Ba4GaGe7 in P-6m2
functional: HISS+SOC
remark: doubtful: the cell and its end members may not have kept one structure
energy relative to the composition-weighted average of BaGa2 and BaGe2 in their P6/mmm forms: -23.69 meV/atom